Computed values

We ran TM on TlSe-type InGaSe2 (I4/mcm) (remark: doubtful: it includes the strain energy of another functional's geometry) and found that its ΔEf is -0.5 eV atom⁻¹.
We ran HSE06 on an ultrathin sheet of tetragonal TlCuS (P4/nmm) (2 layers thick) and found that its calculated bandgap energy is 1.0 eV.
When the (11-20) facet of hexagonal LaZnSi (P-6m2) (10.4 Å thick) is calculated with GAM, the electronic DOS in a window of about ±0.2 eV centered on the Fermi energy is 0.816 states/eV per atom.
When Pt substituting for Ni in a sheet of Sn2NiF6 (1 in 4) is calculated with HSE12 (remark: doubtful: a missing or small moment may come from starting with too little spin, or none), the total magnetic moment per cell is 4 μB.
We ran r²SCAN on Mg2AgGaS4 (I-42m) and found that its ΔEf is -1.2 eV atom⁻¹.
We ran HSE06 on the (010) surface of Cd3ZnS2Se2 (Amm2) (5.3 Å film) and found that its EA is 3.5 eV.
We ran r²SCAN on the (100) facet of orthorhombic PdNiGeSi (Pmn2_1) (8.3 Å thick) and found that its E_vac − EF is 4.7 eV.
When tetragonal Ti3MnPd4 (P4/mmm) is calculated with PET-OMat-S (machine-learned potential), the lowest Γ-point phonon frequency excluding acoustic modes (imaginary reported as negative) is 55.17 cm-1.
We ran LDA on a neutral native tellurium interstitial in rhombohedral MgCd5Te6 (R3) (24-atom cell, chemical potentials of the pure elements) (remark: doubtful: it includes the strain energy of another functional's geometry) and found that its formation energy is 1.3 eV.
When the (100) surface of RbLiZnO2 (I-4m2) (5.2 Å film) is calculated with HSE06, the average nearest-neighbour interatomic distance is 2.047 Å, the z_max − z_min of the slab's atomic positions is 4.123 Å and the smallest interatomic separation is 1.805 Å.
We ran GGA-PBEsol on rhombohedral SrAu6Si (R-3m) and found that its atomic volume is 21 A^3/atom.
We ran LDA on a neutral vacancy on the bismuth sublattice in rhombohedral Ge2BiGaTe5 (R3m) (36-atom host supercell) (remark: doubtful) and found that its electronic DOS in a window of about ±0.4 eV centered on the Fermi energy is 0.477 states/eV per atom.
We ran MACE-MPA-0 (machine-learned potential) on Si substituting for Sb in NaBeSb (P63/mmc) (1 in 8) and found that its substitution energy E_sub is 1.1 eV.
When Cs substituting for Rb (6-fold site) in Rb4CdBr6 (R-3c) (1 in 16) is calculated with HISS+SOC, the calculated largest energy gap near the Fermi level is 4.905 eV and the calculated occupied-unoccupied gap is 4.905 eV.
We ran GGA-PBEsol on rhombohedral Sn4P7N (R3) and found that its atomic volume is 20 A^3/atom.
We ran SevenNet-0 (machine-learned potential) on tetragonal Sr2AsBr (I4_1/amd) and found that its atomic volume is 33 A^3/atom.